According to HSE03, a nanosheet of Br1 Cd1 Cl5 Ti1 has a valence band maximum below the vacuum level of 8.22 eV.
According to LAK, the (10-10) surface of GaN (gallium mononitride) (11.0 Å film) has a valence band maximum below the vacuum level of 5.92 eV. In the lab, GaN (P63mc) shows an ionisation energy of 7.5 eV (p-type; sum of electron affinity and band gap).